Simulation summary

α-cristobalite SiO2(101) with 4.9 single silanols per nm², Hf atom (in Br3Hf; bonded to 3 Br, and to 2 O of the surface) of the adsorbed product of the step O-H* + HfBr4 → O-HfBr3* + HBr, coverage 0.61 per nm² | HSE06 ΔSCF on r2SCAN+rVV10 geometries (remark: not checked against measurements; the product may have lower forms; less sure for a transition metal in a compound) | E$_{B}$(Hf 4f7/2) − E$_{B}$(Hf 4f7/2 of Hf bonded to 4 Br in gas-phase HfBr$_{4}$): -0.76 eV
gas-phase dissociative ionization e⁻ + B(CH2Ph)Cl2 → BCl2⁺ + CH2Ph + 2 e⁻ | B2GP-PLYP-D3(BJ)//ωB97X-D3(BJ) (remark: not checked against measurements; spin-contaminated) | minimum energy thermochemically required for the reaction at 0 K: 11.35 eV
4-layer MoS$_{2}$ slab with stacking order AbA BcB CaC AbA, stacking listed bottom to top, anions in uppercase | optB86b-vdW (remark: not checked against measurements) | lattice parameter fixed to that of the isolated monolayer: 3.161 angstrom | interlayer binding energy per van der Waals gap: 25.22 meV Å⁻² | potential step (top vacuum minus bottom vacuum): -178.0 mV | out-of-plane dipole moment per unit area P_2D (positive upward): -1.576 pC/m
single Rh adatom on a free-standing pristine 1T-PtSe$_{2}$ monolayer | HSE06+rVV10 on r2SCAN+rVV10 geometries (remark: not checked against measurements; may not be converged) | penetration barrier through the sheet from the most stable site: 1.54 eV
gaseous SiF2⁻, doublet, anion of: silicon difluoride | ωB97X-D3(BJ) | charge on the Si atom from Hirshfeld population analysis (HPA): -0.37 e | Hirshfeld charge on each F atom: -0.31 e | Hirshfeld atomic spin population of silicon: 0.89 | Hirshfeld spin population ρ$_{spin}$ of each F: 0.06
NbNiP [Pnma], structure optimized with r2SCAN, axes chosen so that c > a > b | r2SCAN + spin-orbit coupling + Boltzmann transport with a constant relaxation time (remark: the same calculation in r2SCAN missed its lab check on Hall coefficients for a constant mean free path; the mean Hall coefficient's sign depends on the scattering that is assumed) | ordinary Hall coefficient R$_{0}$ at 295 K in a weak field parallel to a (negative for electron-like carriers): 4.15 ×10⁻¹⁰ m³/C | low-field ordinary Hall constant at 295 K for a field applied along the b direction (positive if hole-like): 8.96 ×10⁻¹⁰ m³/C | low-field ordinary Hall coefficient R$_{H}$ at 295 K for B ∥ c: -35.0 ×10⁻¹⁰ m³/C | ordinary Hall coefficient R$_{0}$ in the weak-field limit at 295 K, averaged over directions (negative for electron-like carriers): -7.29 ×10⁻¹⁰ m³/C
interstitial oxygen in a stack of amorphous HfO$_{2}$ sandwiched between TiN(001) electrodes with 5.2 more O atoms per nm², 1.5 Å from the outermost atomic plane of the electrode at interface 1, 8.6×10¹³ cm⁻² | HSE06 (remark: one site in one model; includes another atom's leaving its site; includes a wider rearrangement of the stack; not checked against measurements) | defect formation energy for electrons exchanged with the electrode Fermi level, with respect to O$_{2}$ molecules: -1.55 eV
gaseous GeMeI3, name: triiodo(methyl)germane | ωB97M-V//ωB97X-D3(BJ) | contribution of iodine 5p atomic orbitals to the molecular orbital that loses an electron on vertical ionization: 100 % | root-mean-square (RMS) radius of the orbital from which the electron is removed in vertical ionization: 2.4 angstrom